{"formula": "clean Cu(111)", "case": "reaction Hf(MeCp)2Me2 → Hf(MeCp)2Me* + Me* (Hf(MeCp)2Me2 = dimethylbis(methylcyclopentadienyl)hafnium), 1.48 nm² cell, gas at 10 Pa", "xc": "transition-state theory on rev-vdW-DF2//r²SCAN+rVV10", "remark": "this method missed its lab check on sticking probabilities", "log k (base 10, k in s⁻¹) for the surface reaction from the adsorbed state at 250 °C": 3.0}
{"formula": "clean Ru(0001)", "case": "reaction [C6H5FN]* + Ru(tmm)(CO)3 → [C6H5FN]Ru(tmm)(CO)2* + CO (Ru(tmm)(CO)3 = tricarbonyl(trimethylenemethane)ruthenium) at a full inhibitor layer of FC6H4NH2 (bound by FC6H4NH2 → C6H5NF* + ½ H2; 2.5 per nm²), less one molecule per cell,, 1.57 nm² cell", "xc": "r²SCAN+rVV10", "remark": "not checked against measurements; from a constrained structure, not a true saddle", "energy of the transition state with respect to the separated reactants [eV]": 0.56, "Ea from the adsorbed state [eV]": 1.12}
{"formula": "W(110)-(2×1)-O (0.5 ML, threefold hollow sites)", "case": "reaction Hf(NMe2)4 → Hf(NMe2)3* + NMe2* (Hf(NMe2)4 = tetrakis(dimethylamido)hafnium) at a full inhibitor layer of aniline (bound by aniline → C6H6N* + ½ H2; 3.5 per nm²), 1.70 nm² cell, gas at 10 Pa", "xc": "transition-state theory on optB88-vdW//r²SCAN+rVV10", "remark": "not checked against measurements; from a constrained structure, not a true saddle; the inhibitors move aside, over an unknown barrier; with estimated vibrations", "log k (base 10, k in s⁻¹) for the surface reaction from the adsorbed state at 250 °C": -16.1}
{"formula": "clean TiN (100) facet", "case": "reaction C2H3O2* → C2H3O* + O* at a full inhibitor layer of acetic acid (bound by AcOH → C2H3O2* + ½ H2; 5.6 per nm²), 1.78 nm² cell", "xc": "transition-state theory on r²SCAN+rVV10", "remark": "this method missed its lab check on layers' densities and losses; faster ways of decomposing weren't searched; the product can fall back, so it assumes a further step that takes 1 s; the products may lie far above their lowest places; with estimated vibrations", "log10 of the site-normalized net reaction rate in s⁻¹ at 150 °C, with competing channels neglected": -22.6, "log10 of the site-normalized net reaction rate in s⁻¹ at 250 °C, with competing channels neglected": -18.3, "log10 of the site-normalized net reaction rate in s⁻¹ at 350 °C, with competing channels neglected": -15.4, "log10 of the site-normalized net reaction rate in s⁻¹ at 450 °C, with competing channels neglected": -13.3}
{"formula": "amorphous MoO3 with 4.1 OH per nm² (a model of molybdenum's native oxide)", "case": "H2O adsorbed on a full inhibitor layer of 3-hexyne (bound by hexyne + H* → C6H11*; 2.7 per nm²), 1.46 nm² cell", "xc": "HSE06-D3(BJ)//r²SCAN+rVV10", "remark": "r2SCAN+rVV10 missed its lab check on layers' densities and losses; one patch of a glass that a learned potential made", "adsorption energy for molecular (undissociated) adsorption, negative if favorable [eV]": -0.75}
{"formula": "w-CoO(0001) with a bridging OH density of 5.7 × 10¹⁴ cm⁻² (Co native oxide model)", "case": "reaction HfCl4 → HfCl3* + Cl* at a full inhibitor layer of butylphosphonic acid (bound by BuPO3H2 → PC4H10O3* + H*; 2.8 per nm²), 1.40 nm² cell, gas at 10 Pa", "xc": "transition-state theory on rev-vdW-DF2//r²SCAN+rVV10", "remark": "not checked against measurements; a higher saddle may lie on the way; from a constrained structure, not a true saddle; this method nearly closes the oxide's gap; with estimated vibrations", "log k (base 10, k in s⁻¹) for the surface reaction from the adsorbed state at 250 °C": 7.8}
{"formula": "amorphous HfO2 with 6.7 F per nm²", "case": "reaction F* + MoOCl4 → Cl* + MoOFCl3, 1.19 nm² cell", "xc": "optB88-vdW//r²SCAN+rVV10", "remark": "r2SCAN+rVV10 missed its lab check on barriers; one patch of a glass that a learned potential made; the slab has a lower form", "Ea from the adsorbed state [eV]": 1.12, "energy of the transition state with respect to the separated reactants [eV]": -0.43}
{"formula": "clean Mo(110)", "case": "tricarbonyl(cycloheptatriene)molybdenum adsorbed on a full inhibitor layer of acetic acid (bound by AcOH → C2H3O* + O* + ½ H2; 3.9 per nm²), less one molecule per cell,, 1.54 nm² cell", "xc": "transition-state theory on r²SCAN+rVV10", "remark": "not checked against measurements; with estimated vibrations", "Arrhenius activation energy of molecular desorption at 250 °C [eV]": 2.00, "log10 of the prefactor of molecular desorption in s⁻¹ at 250 °C": 21.3, "log10 of the molecular desorption rate constant in s⁻¹ at 150 °C": -2.5, "log10 of the molecular desorption rate constant in s⁻¹ at 250 °C": 2.0, "log10 of the molecular desorption rate constant in s⁻¹ at 350 °C": 5.1}
{"formula": "Cl-terminated α-cristobalite SiO₂(101) (4.9 Cl/nm²)", "case": "reaction Cl* + MoOCl4 → MoOCl5* (bound by one of its O in the place of that Cl), 1.63 nm² cell", "xc": "r²SCAN+rVV10", "net Bader charge of the reacting Si atom at the TS [e]": 3.30, "net Bader charge of the reacting Cl atom at the TS [e]": -0.65, "net Bader charge of the reacting Mo atom at the TS [e]": 2.38, "net Bader charge of the reacting O atom at the TS [e]": -0.95}
{"formula": "uncovered WC(0001) terminated by W", "case": "reaction Hf(NEtMe)4 → Hf(NEtMe)3* + NEtMe* (Hf(NEtMe)4 = tetrakis(ethylmethylamido)hafnium), 0.88 nm² cell", "xc": "RPBE//r²SCAN+rVV10", "remark": "not checked against measurements", "reaction energy to the adsorbed products, relative to the separated reactants [eV]": 1.14}
{"formula": "bare cubic TaN(100), distorted versus amorphous SiO2 with 4.1 OH per nm²", "case": "initial uptake of MoO2Br2 with no inhibitor, precursor at 10 Pa", "xc": "transition-state theory on optB88-vdW//r²SCAN+rVV10 (no better than guessing on published processes)", "remark": "r2SCAN+rVV10 missed its lab check on sticking probabilities; first steps on ideal surfaces, not a film's selectivity; one patch of a glass that a learned potential made; the limits are for a further step that takes 1 s or no time; the slab has a lower form; this approach missed its lab check on selectivity; uptake on TaN(100) may be too high", "lower limit of lg(r_TaN(100)/r_SiO₂) at 250 °C": 2.3, "lower limit of lg(r_TaN(100)/r_SiO₂) at 400 °C": 2.9, "lower limit of lg(r_TaN(100)/r_SiO₂) at 550 °C": 3.2, "upper bound on log10(r_TaN(100)/r_SiO₂) at 250 °C": 5.2, "upper bound on log10(r_TaN(100)/r_SiO₂) at 400 °C": 5.1, "upper bound on log10(r_TaN(100)/r_SiO₂) at 550 °C": 5.1}
{"formula": "clean Pt(111)", "case": "reaction Ru(EtCp)(dmpd) → C14H19Ru* + H* (by C-H scission; Ru(EtCp)(dmpd) = (2,4-dimethylpentadienyl)(ethylcyclopentadienyl)ruthenium), 1.07 nm² cell", "xc": "r²SCAN+rVV10", "remark": "not checked against measurements; its electronic state is in doubt", "reaction energy from the separated reactants to the adsorbed products, with the surface annealed [eV]": -3.04}